DFT results

* Si2GeSn in Pm, +1.5% biaxial strain in the (010) plane: PET-MAD-S 1.6 (machine-learned potential) strain energy 4.758 meV/atom, average in-plane stress (σ$_{xx}$ + σ$_{yy}$)/2 (tensile > 0) 2.027 GPa